First-principles data

crystal & space group & system & method & computed bandgap energy [eV] \\
\hline
monoclinic SSe$_3$Sr$_6$Te$_2$ & C2/m, monoclinic & - & SG4 & 1.64 \\
(010) monoclinic Au$_5$Sc surface & C2/m, monoclinic & thickness t = 4.1 Å & DFT-HSE06 & 0.00 \\
ZrCuSiAs & P4/nmm & - & DFT-HSE06 & 0.00 \\
monoclinic Bi$_3$Ga$_2$SbTe$_9$ & Cm, monoclinic & - & DFT-HSE06 & 0.56 \\
Hf2Si & P-62m & (10-10) surface, 12.5 Å film & DFT-HSE06 & 0.00 \\
rhombohedral Co$_4$NiPd$_8$Pt$_3$ & R3m, rhombohedral & - & DFT-r2SCAN & 0.00 \\
orthorhombic ordered In$_{0.25}$Al$_{0.75}$As & Pmm2, orthorhombic & - & DD-RSH-CAM & 1.99 \\
(10$\bar{1}$0) hexagonal N$_3$RuTa$_2$ surface & P$\bar{6}$2m, hexagonal & thickness t = 17.7 Å & HSE12 & 0.00 \\